Calculated properties

When VZnHgGa [Pmmm] is calculated with DFT-LDA (remark: doubtful: it includes the strain energy of another functional's geometry), the E_mix (ref. VZn2Ga and VHg2Ga, both P4/mmm) is 18.33 meV per atom.